Relaxed structures from a DFT study of the C vacancy at the Si core of the Frank partial of vacancy type in SiC (P63mc)

They can include metastable forms and reference structures, such as a clean host or a free molecule. Learned potentials proposed many of the starting structures, and made any amorphous part.

The defect in the dipole's cell (C359Si360, charge -1, net moment 1 μB), relaxed in r2SCAN:
719
Lattice="15.9459 -19.0004 0.0069 16.0182 19.0004 0.1043 0 0 12.3107" pbc="T T T"
C 14.193 -6.492 0.045
C 19.48 -6.546 0.057
Si 15.98 -5.931 0.057
Si 21.235 -5.858 0.058
C 16.026 -4.061 0.083
C 21.247 -4 0.068
C 10.706 -3.712 0.06
Si 17.791 -3.437 0.081
Si 12.546 -3.338 0.089
C 17.862 -1.566 0.103
Si 16.125 -0.935 0.123
Si 21.334 -0.917 0.078
C 16.108 0.93 0.141
C 21.249 0.912 0.147
Si 19.522 1.546 0.134
C 8.985 2.865 0.114
C 24.692 2.994 0.112
C 14.286 3.411 0.141
C 19.484 3.417 0.119
Si 10.73 3.749 0.143
Si 21.25 3.965 0.111
Si 16.026 4.057 0.125
C 10.687 5.609 0.108
Si 7.118 5.751 0.063
C 21.276 5.833 0.101
C 16.006 5.931 0.107
Si 12.456 6.38 0.108
Si 17.77 6.568 0.1
C 7.128 7.659 0.062
C 12.466 8.259 0.091
C 17.767 8.461 0.087
Si 10.658 8.692 0.083
Si 15.991 9.078 0.087
C 10.661 10.575 0.066
C 12.686 -1.512 0.163
Si 10.977 -0.87 0.219
Si 14.378 1.551 0.174
C 11.037 0.919 0.276
Si 9.219 1.024 0.388
Si 6.355 0.228 1.225
C 7.997 -3.323 1.409
Si 4.458 -2.309 1.428
C 4.495 -0.359 1.356
C 16.787 -16.754 1.491
C 18.62 -14.2 1.526
C 13.233 -14.047 1.523
Si 15.031 -13.493 1.527
Si 20.408 -13.516 1.549
C 15.042 -11.574 1.548
C 9.729 -11.119 1.532
Si 13.282 -10.833 1.544
C 7.945 -8.399 1.511
Si 11.512 -8.156 1.544
C 6.165 -5.681 1.484
Si 7.97 -5.231 1.468
C 2.631 -2.905 1.46
Si 24.174 -0.784 1.484
Si 0.795 0.322 1.454
C 6.349 2.286 1.481
Si 2.667 2.877 1.481
C 20.403 -11.585 1.572
Si 18.609 -10.994 1.561
C 18.599 -9.095 1.576
C 13.264 -8.938 1.557
C 23.926 -8.737 1.598
Si 16.829 -8.457 1.573
Si 22.123 -8.288 1.589
C 16.842 -6.568 1.593
C 22.126 -6.415 1.596
C 11.517 -6.271 1.557
Si 18.609 -5.934 1.598
Si 13.337 -5.835 1.585
Si 23.875 -5.659 1.595
C 18.642 -4.063 1.616
C 13.394 -3.986 1.623
C 23.863 -3.825 1.589
Si 15.179 -3.419 1.627
Si 20.393 -3.399 1.61
Si 9.816 -3.014 1.603
C 29.114 -2.929 1.596
Si 25.469 -2.815 1.578
C 20.477 -1.543 1.627
Si 18.72 -0.936 1.642
C 30.904 -0.307 1.586
Si 27.241 0.529 1.607
C 27.36 2.509 1.625
Si 29.189 3.015 1.615
Si 8.036 3.31 1.628
Si 23.88 3.737 1.643
C 8.029 5.222 1.614
C 23.933 5.604 1.629
C 18.637 5.93 1.64
Si 25.749 5.974 1.63
Si 9.776 6.104 1.639
Si 15.123 6.538 1.644
Si 20.416 6.497 1.634
C 9.797 7.989 1.624
Si 7.982 8.384 1.602
C 15.12 8.426 1.629
C 20.417 8.383 1.623
Si 23.994 8.707 1.624
Si 13.327 8.949 1.627
Si 18.656 9.071 1.623
C 13.316 10.849 1.61
C 18.642 10.972 1.61
Si 11.508 11.317 1.603
Si 22.203 11.406 1.609
Si 16.859 11.631 1.608
C 11.493 13.235 1.593
C 16.843 13.554 1.595
Si 13.218 14.097 1.595
Si 18.64 14.17 1.587
Si 14.975 16.754 1.582
C 15.27 -1.554 1.664
Si 13.545 -0.915 1.699
C 13.558 0.927 1.727
C 18.659 0.927 1.661
Si 22.144 1.473 1.714
Si 16.936 1.561 1.676
C 11.674 3.323 1.692
C 22.09 3.33 1.657
C 16.884 3.44 1.665
Si 13.405 3.992 1.678
Si 18.634 4.053 1.653
C 13.368 5.845 1.65
C 9.947 -1.181 1.788
Si 11.822 1.508 1.788
C 8.761 -0.071 2.038
C 7.282 -0.564 2.609
Si 7.18 -2.515 2.903
Si 3.569 0.304 2.93
C 14.048 -16.695 3.043
Si 15.877 -16.099 3.037
Si 8.846 -7.86 3.049
C 8.831 -5.957 3.024
Si 5.313 -4.953 3.015
C 5.347 -3.007 2.976
C 1.725 -0.326 2.978
C 3.589 2.237 3.01
Si 5.405 2.909 3.03
C 15.916 -14.174 3.061
Si 17.714 -13.556 3.069
Si 12.378 -13.31 3.066
C 17.719 -11.637 3.094
C 12.383 -11.393 3.081
Si 15.942 -10.971 3.09
Si 21.266 -10.877 3.117
Si 10.635 -10.582 3.072
C 15.935 -9.076 3.106
C 21.254 -8.988 3.121
C 10.599 -8.687 3.077
Si 14.177 -8.37 3.101
Si 19.475 -8.428 3.119
Si 24.797 -8.02 3.135
C 14.194 -6.492 3.122
C 19.484 -6.54 3.133
C 24.798 -6.146 3.13
Si 15.98 -5.93 3.134
Si 21.241 -5.847 3.135
Si 10.659 -5.577 3.095
Si 26.511 -5.224 3.127
C 21.26 -3.982 3.144
C 10.706 -3.712 3.138
Si 22.999 -3.261 3.118
C 26.474 -3.28 3.117
Si 28.161 -2.322 3.135
C 23.16 -1.359 3.113
C 28.086 -0.274 3.149
Si 29.975 0.355 3.132
C 5.385 4.873 3.08
Si 7.118 5.752 3.14
C 7.128 7.66 3.138
C 10.66 10.576 3.142
C 21.305 10.838 3.149
C 15.974 10.982 3.15
Si 14.174 11.558 3.147
Si 19.54 11.58 3.146
C 14.149 13.498 3.135
C 19.53 13.502 3.129
Si 15.93 14.187 3.132
C 15.908 16.116 3.119
Si 17.731 16.748 3.102
C 16.027 -4.06 3.161
Si 17.792 -3.436 3.159
Si 12.546 -3.338 3.166
C 17.864 -1.564 3.183
C 12.686 -1.512 3.241
Si 16.126 -0.934 3.203
Si 21.339 -0.903 3.169
C 16.109 0.931 3.224
C 21.192 0.918 3.207
Si 19.49 1.551 3.199
C 8.986 2.866 3.192
C 24.696 3.075 3.197
Si 26.531 3.296 3.175
C 14.286 3.412 3.22
C 19.477 3.422 3.193
Si 10.73 3.749 3.22
Si 21.241 3.977 3.189
Si 16.026 4.057 3.204
C 26.6 5.227 3.167
C 10.686 5.609 3.185
C 21.273 5.841 3.173
C 16.006 5.932 3.185
Si 23.077 6.306 3.167
Si 12.455 6.381 3.186
Si 17.77 6.568 3.179
C 23.078 8.188 3.162
C 12.465 8.26 3.169
C 17.767 8.462 3.165
Si 10.658 8.693 3.16
Si 21.323 8.944 3.161
Si 15.991 9.079 3.164
Si 10.977 -0.87 3.297
Si 14.379 1.551 3.255
C 11.037 0.919 3.354
Si 24.223 1.3 3.427
Si 9.219 1.024 3.466
Si 6.355 0.228 4.303
C 4.495 -0.359 4.434
Si 7.969 -5.231 4.545
C 7.997 -3.323 4.486
C 2.631 -2.905 4.537
Si 4.458 -2.309 4.505
Si 0.797 0.322 4.531
C 16.789 -16.754 4.568
C 18.621 -14.2 4.604
C 13.237 -14.041 4.601
Si 15.033 -13.491 4.605
Si 20.408 -13.515 4.626
C 15.043 -11.572 4.625
C 20.403 -11.585 4.648
C 9.732 -11.108 4.61
Si 18.609 -10.994 4.638
Si 13.285 -10.828 4.621
C 13.265 -8.935 4.634
C 7.944 -8.396 4.588
Si 11.512 -8.154 4.621
C 11.517 -6.271 4.634
C 6.165 -5.681 4.561
C 6.349 2.286 4.558
Si 2.667 2.878 4.558
C 18.599 -9.094 4.652
C 23.925 -8.737 4.672
Si 16.83 -8.456 4.65
Si 22.119 -8.295 4.665
C 16.843 -6.568 4.67
C 22.117 -6.428 4.673
Si 18.611 -5.933 4.675
Si 13.337 -5.835 4.663
Si 23.862 -5.688 4.668
C 18.645 -4.063 4.693
C 13.394 -3.986 4.701
C 23.838 -3.868 4.664
Si 15.179 -3.419 4.705
Si 20.398 -3.398 4.688
Si 9.816 -3.014 4.681
Si 25.491 -2.951 4.672
C 29.115 -2.932 4.672
C 15.27 -1.554 4.742
C 20.484 -1.543 4.709
Si 24.219 -1.085 4.678
Si 18.725 -0.934 4.722
C 30.909 -0.308 4.662
C 25.299 0.45 4.733
Si 27.196 0.528 4.689
C 18.669 0.929 4.748
Si 22.138 1.511 4.713
C 27.377 2.514 4.7
Si 29.192 3.022 4.693
Si 8.036 3.31 4.705
C 16.886 3.44 4.744
C 22.079 3.37 4.729
Si 23.871 3.793 4.73
Si 18.636 4.053 4.734
C 8.029 5.222 4.691
C 23.932 5.642 4.714
C 13.368 5.845 4.728
C 18.638 5.93 4.72
Si 25.754 5.99 4.708
Si 9.776 6.104 4.717
Si 15.123 6.538 4.722
Si 20.417 6.497 4.715
C 9.797 7.988 4.701
Si 7.982 8.384 4.678
C 15.12 8.426 4.706
C 20.418 8.384 4.702
Si 23.994 8.71 4.702
Si 13.327 8.949 4.704
Si 18.656 9.072 4.701
C 13.316 10.85 4.687
C 18.642 10.972 4.688
Si 11.507 11.317 4.676
Si 22.202 11.407 4.686
Si 16.859 11.632 4.686
C 11.491 13.237 4.662
C 16.843 13.554 4.672
Si 13.217 14.096 4.671
Si 18.64 14.17 4.664
Si 14.976 16.754 4.659
Si 13.545 -0.916 4.777
C 13.558 0.927 4.807
Si 16.942 1.561 4.761
C 11.674 3.323 4.77
Si 13.405 3.992 4.756
C 9.947 -1.181 4.866
Si 11.822 1.508 4.867
C 8.761 -0.071 5.116
C 7.282 -0.564 5.686
Si 7.18 -2.515 5.981
Si 3.569 0.304 6.008
C 14.051 -16.694 6.119
Si 15.878 -16.1 6.114
C 15.918 -14.173 6.139
Si 17.715 -13.556 6.147
Si 12.385 -13.302 6.144
Si 8.846 -7.859 6.127
C 8.831 -5.957 6.102
Si 5.313 -4.953 6.093
C 5.347 -3.007 6.054
C 1.726 -0.326 6.055
C 3.589 2.237 6.087
Si 5.405 2.909 6.107
C 17.719 -11.636 6.171
C 12.386 -11.388 6.158
Si 15.943 -10.97 6.168
Si 21.266 -10.88 6.195
Si 10.637 -10.578 6.15
C 15.936 -9.075 6.184
C 21.253 -8.992 6.199
C 10.6 -8.684 6.155
Si 14.177 -8.369 6.179
Si 19.473 -8.431 6.197
Si 24.798 -8.028 6.212
C 14.194 -6.491 6.199
C 19.48 -6.545 6.212
C 24.798 -6.157 6.206
Si 15.98 -5.93 6.211
Si 21.236 -5.859 6.214
Si 10.659 -5.577 6.173
Si 26.52 -5.249 6.213
C 16.027 -4.061 6.238
C 21.251 -3.997 6.225
C 10.706 -3.712 6.216
Si 17.793 -3.436 6.236
Si 12.546 -3.339 6.244
Si 22.99 -3.306 6.212
C 26.493 -3.322 6.211
Si 28.165 -2.327 6.212
C 23.15 -1.416 6.213
Si 21.354 -0.903 6.244
C 28.093 -0.274 6.211
Si 29.973 0.351 6.206
Si 26.549 3.316 6.242
C 5.385 4.873 6.157
C 26.607 5.243 6.245
Si 7.118 5.751 6.218
C 7.128 7.659 6.215
C 23.077 8.197 6.243
C 12.467 8.259 6.246
C 17.767 8.462 6.243
Si 10.659 8.691 6.237
Si 21.322 8.947 6.24
Si 15.991 9.078 6.242
C 10.663 10.574 6.218
C 21.304 10.84 6.227
C 15.974 10.982 6.227
Si 14.174 11.557 6.224
Si 19.539 11.581 6.224
C 14.148 13.496 6.212
C 19.529 13.503 6.206
Si 15.93 14.187 6.209
C 15.908 16.115 6.197
Si 17.731 16.748 6.18
C 17.865 -1.565 6.26
C 12.685 -1.512 6.319
Si 16.127 -0.935 6.28
C 16.111 0.93 6.304
C 21.271 0.922 6.277
Si 24.52 1.248 6.28
Si 19.536 1.547 6.279
Si 14.38 1.55 6.334
C 8.985 2.866 6.269
C 24.708 3.091 6.255
C 14.287 3.411 6.298
C 19.485 3.42 6.273
Si 10.73 3.749 6.298
Si 21.247 3.977 6.272
Si 16.027 4.057 6.282
C 10.687 5.609 6.263
C 21.275 5.844 6.258
C 16.007 5.931 6.263
Si 23.074 6.32 6.252
Si 12.456 6.38 6.264
Si 17.77 6.568 6.257
Si 10.976 -0.87 6.374
C 11.037 0.918 6.432
Si 9.218 1.024 6.544
Si 6.355 0.228 7.38
C 4.495 -0.359 7.511
C 16.789 -16.754 7.646
C 6.165 -5.68 7.639
Si 7.969 -5.231 7.623
C 7.997 -3.323 7.564
C 2.631 -2.905 7.615
Si 4.458 -2.309 7.583
Si 0.795 0.321 7.608
C 6.349 2.286 7.636
Si 2.667 2.877 7.636
C 18.621 -14.2 7.682
C 13.24 -14.039 7.678
Si 15.035 -13.49 7.682
Si 20.408 -13.516 7.704
C 15.045 -11.571 7.703
C 20.403 -11.586 7.727
C 9.733 -11.106 7.687
Si 18.609 -10.995 7.716
Si 13.287 -10.827 7.7
C 18.598 -9.096 7.731
C 13.265 -8.934 7.713
Si 16.829 -8.457 7.728
C 7.945 -8.395 7.668
Si 22.118 -8.301 7.743
Si 11.512 -8.154 7.7
C 16.842 -6.569 7.748
C 11.517 -6.27 7.713
Si 13.337 -5.836 7.741
Si 23.866 -5.705 7.75
C 23.843 -3.89 7.748
C 29.117 -2.935 7.75
Si 24.224 -1.084 7.746
C 30.909 -0.308 7.738
C 11.496 13.222 7.746
C 16.843 13.554 7.75
Si 13.218 14.092 7.75
Si 18.64 14.17 7.742
Si 14.977 16.754 7.737
C 23.926 -8.741 7.751
C 22.117 -6.435 7.751
Si 18.609 -5.935 7.753
C 18.642 -4.064 7.771
C 13.394 -3.986 7.778
Si 15.179 -3.419 7.782
Si 20.394 -3.399 7.766
Si 9.816 -3.015 7.758
Si 25.491 -2.962 7.751
C 15.269 -1.555 7.819
C 20.482 -1.542 7.78
Si 18.727 -0.935 7.797
C 25.341 0.432 7.756
Si 27.225 0.516 7.757
C 18.686 0.927 7.818
Si 22.222 1.481 7.83
Si 16.954 1.561 7.834
C 27.382 2.517 7.773
Si 29.195 3.023 7.768
Si 8.036 3.31 7.783
C 11.674 3.323 7.848
C 22.098 3.346 7.805
C 16.889 3.439 7.821
Si 23.882 3.785 7.794
Si 13.406 3.992 7.834
Si 18.639 4.05 7.811
C 8.029 5.222 7.769
C 23.937 5.638 7.787
C 13.368 5.844 7.806
C 18.639 5.929 7.798
Si 25.756 5.993 7.787
Si 9.776 6.103 7.794
Si 15.124 6.538 7.8
Si 20.417 6.499 7.794
C 9.798 7.987 7.779
Si 7.983 8.381 7.757
C 15.122 8.424 7.784
C 20.417 8.384 7.781
Si 23.995 8.711 7.782
Si 13.329 8.946 7.782
Si 18.656 9.072 7.779
C 13.319 10.846 7.765
C 18.642 10.972 7.765
Si 11.51 11.308 7.757
Si 22.202 11.407 7.765
Si 16.859 11.631 7.764
C 9.946 -1.181 7.944
Si 13.544 -0.916 7.854
C 13.559 0.926 7.884
Si 11.822 1.508 7.945
C 8.76 -0.071 8.193
C 7.281 -0.564 8.764
C 5.347 -3.007 9.132
Si 7.18 -2.515 9.058
C 1.726 -0.327 9.133
Si 3.568 0.304 9.086
C 14.051 -16.696 9.198
Si 15.877 -16.1 9.192
C 15.918 -14.174 9.217
Si 17.715 -13.556 9.225
Si 12.384 -13.305 9.221
C 17.719 -11.637 9.25
C 12.386 -11.39 9.235
Si 15.943 -10.971 9.247
Si 10.637 -10.58 9.23
C 10.6 -8.686 9.234
Si 8.846 -7.859 9.206
C 8.831 -5.957 9.181
Si 5.313 -4.953 9.171
Si 24.498 1.238 9.236
C 3.589 2.237 9.165
Si 5.405 2.909 9.185
C 5.385 4.873 9.236
Si 21.266 -10.881 9.274
C 15.935 -9.076 9.262
C 21.252 -8.995 9.278
Si 14.177 -8.37 9.258
Si 19.473 -8.433 9.275
Si 24.799 -8.033 9.293
C 14.193 -6.492 9.278
C 19.479 -6.547 9.29
C 24.801 -6.166 9.289
Si 15.98 -5.931 9.29
Si 21.234 -5.862 9.291
Si 10.659 -5.577 9.251
Si 26.521 -5.254 9.293
C 16.026 -4.061 9.316
C 21.247 -4 9.301
C 10.706 -3.712 9.293
Si 17.791 -3.437 9.314
Si 12.546 -3.339 9.322
Si 22.987 -3.316 9.286
C 26.496 -3.329 9.287
Si 28.168 -2.33 9.289
C 17.862 -1.565 9.334
C 23.142 -1.428 9.271
Si 21.347 -0.908 9.32
C 28.102 -0.277 9.291
Si 29.976 0.35 9.284
C 8.985 2.865 9.347
C 24.712 3.08 9.323
Si 26.549 3.309 9.317
C 19.487 3.417 9.349
Si 21.252 3.968 9.342
C 26.607 5.238 9.322
C 10.686 5.609 9.341
Si 7.118 5.751 9.296
C 21.277 5.837 9.332
C 16.007 5.931 9.341
Si 23.078 6.307 9.328
Si 12.456 6.379 9.341
Si 17.771 6.567 9.334
C 7.129 7.659 9.294
C 23.079 8.189 9.322
C 12.468 8.258 9.324
C 17.767 8.461 9.32
Si 10.66 8.69 9.316
Si 21.323 8.944 9.318
Si 15.991 9.078 9.32
C 10.664 10.571 9.299
C 21.305 10.838 9.305
C 15.974 10.981 9.305
Si 14.174 11.556 9.303
Si 19.54 11.58 9.302
C 14.148 13.495 9.291
C 19.529 13.502 9.284
Si 15.93 14.187 9.287
C 15.909 16.115 9.275
Si 17.731 16.748 9.258
C 12.685 -1.513 9.396
Si 16.126 -0.935 9.356
C 16.116 0.93 9.377
C 21.261 0.915 9.361
Si 19.536 1.544 9.358
Si 14.383 1.55 9.409
C 14.287 3.411 9.375
Si 10.73 3.749 9.376
Si 16.028 4.056 9.359
Si 10.976 -0.87 9.452
C 11.036 0.918 9.509
Si 9.218 1.023 9.621
Si 6.354 0.228 10.458
C 7.997 -3.323 10.642
C 4.494 -0.359 10.589
C 16.788 -16.754 10.724
C 7.945 -8.398 10.745
C 6.165 -5.681 10.717
Si 7.97 -5.231 10.701
C 2.631 -2.905 10.693
Si 4.458 -2.309 10.661
Si 0.797 0.322 10.686
C 6.349 2.286 10.714
Si 2.667 2.877 10.714
C 18.62 -14.2 10.76
C 13.235 -14.046 10.756
Si 15.031 -13.493 10.76
Si 20.408 -13.516 10.782
C 15.043 -11.574 10.781
C 20.403 -11.585 10.806
C 9.731 -11.115 10.765
Si 18.609 -10.995 10.795
Si 13.284 -10.831 10.779
C 18.598 -9.096 10.809
C 13.265 -8.937 10.792
C 23.926 -8.739 10.832
Si 16.829 -8.458 10.806
Si 22.118 -8.3 10.821
Si 11.512 -8.155 10.778
C 16.842 -6.569 10.826
C 22.116 -6.435 10.829
C 11.517 -6.271 10.791
Si 18.608 -5.936 10.831
Si 13.337 -5.836 10.819
Si 23.864 -5.705 10.827
C 18.64 -4.065 10.848
C 23.839 -3.894 10.824
Si 20.392 -3.402 10.843
Si 9.816 -3.014 10.836
Si 25.489 -2.969 10.823
C 29.117 -2.934 10.829
Si 24.207 -1.114 10.792
C 30.911 -0.309 10.817
C 25.312 0.413 10.753
Si 27.2 0.511 10.82
Si 29.189 3.017 10.845
C 8.029 5.221 10.847
Si 7.983 8.382 10.836
C 13.317 10.848 10.844
C 18.643 10.971 10.843
Si 11.508 11.313 10.839
Si 22.203 11.406 10.842
Si 16.859 11.631 10.842
C 11.492 13.231 10.832
C 16.843 13.553 10.828
Si 13.218 14.094 10.829
Si 18.64 14.17 10.82
Si 14.977 16.753 10.815
C 13.394 -3.986 10.856
Si 15.179 -3.419 10.86
C 15.269 -1.555 10.896
C 20.47 -1.546 10.852
Si 13.544 -0.916 10.931
Si 18.72 -0.936 10.872
C 18.683 0.927 10.899
Si 22.17 1.484 10.92
Si 16.951 1.561 10.912
C 27.373 2.502 10.85
Si 8.036 3.31 10.861
C 11.673 3.323 10.925
C 22.087 3.345 10.883
C 16.889 3.439 10.899
Si 23.879 3.751 10.87
Si 13.405 3.992 10.911
Si 18.64 4.049 10.887
C 23.937 5.613 10.868
C 13.368 5.844 10.884
C 18.639 5.927 10.875
Si 25.753 5.979 10.864
Si 9.776 6.103 10.872
Si 15.123 6.538 10.877
Si 20.419 6.493 10.87
C 9.798 7.987 10.857
C 15.121 8.425 10.862
C 20.418 8.38 10.858
Si 23.995 8.707 10.86
Si 13.327 8.947 10.86
Si 18.657 9.071 10.857
C 9.946 -1.181 11.022
C 13.558 0.926 10.959
Si 11.822 1.508 11.021
C 8.761 -0.071 11.271
C 7.282 -0.564 11.842
Si 7.18 -2.515 12.136
Si 5.313 -4.953 12.248
C 5.347 -3.007 12.209
C 1.725 -0.327 12.212
Si 3.568 0.304 12.164
Si 24.331 1.163 12.174
C 3.589 2.237 12.243
C 14.045 -16.697 12.276
Si 15.876 -16.1 12.27
C 15.916 -14.175 12.295
Si 17.714 -13.556 12.303
Si 12.374 -13.318 12.298
C 17.718 -11.637 12.328
C 12.38 -11.399 12.313
Si 15.942 -10.972 12.324
Si 10.634 -10.585 12.306
C 15.935 -9.076 12.34
C 10.599 -8.689 12.311
Si 14.177 -8.371 12.335
Si 8.846 -7.86 12.283
C 8.831 -5.958 12.258
Si 10.659 -5.577 12.328
C 23.113 -1.44 12.323
Si 5.405 2.909 12.263
C 5.385 4.873 12.313
Si 17.731 16.748 12.336
Si 21.266 -10.878 12.353
C 21.254 -8.99 12.358
Si 19.473 -8.431 12.353
Si 24.797 -8.023 12.375
C 24.799 -6.151 12.371
Si 26.513 -5.231 12.378
Si 22.984 -3.3 12.361
C 26.482 -3.296 12.373
Si 28.162 -2.326 12.365
C 28.085 -0.281 12.36
Si 29.976 0.351 12.361
Si 26.529 3.275 12.393
C 26.593 5.212 12.399
Si 23.079 6.3 12.405
C 23.078 8.184 12.397
Si 21.324 8.942 12.394
C 21.305 10.837 12.382
C 15.974 10.982 12.383
Si 14.174 11.557 12.38
Si 19.54 11.58 12.379
C 14.149 13.497 12.369
C 19.53 13.502 12.362
Si 15.93 14.187 12.365
C 15.908 16.115 12.354
